A (001) slab of Co<sub>3</sub>Fe<sub>4</sub> [#139] (9.8 Å thin film) was studied in r2SCAN, where its total magnetic moment per atom equals 2.6 μ_B/atom.